Computed values

RuO(C6H6)* → RuO* + C6H6* on Ru(10-11); RPBE//rev-vdW-DF2 (remark: close to its periodic image, so may depend on the cell's size); activation energy (E_a) relative to the adsorbed reactant state 0.35 eV
the reaction SiF3CH3* → SiF2CH3* + F* on Mo(110); r2SCAN+rVV10//rev-vdW-DF2 (remark: the same calculation in rev-vdW-DF2 missed its lab check; DFT didn't follow the whole path); activation energy (E_a) relative to the adsorbed reactant state 0.23 eV; saddle-point energy with respect to the gaseous reactant -0.23 eV